DFT results

ZnScAlO4 in Cmcm, (110) surface; r²SCAN; ionization potential: 6.28 eV
orthorhombic AgS2Y4 in Cmcm; r²SCAN; density: 5.12 g/cm³; energy above competing phases: 0 meV/atom; cohesive energy: 5.02 eV/atom; states at Fermi level: 0.47 per eV per atom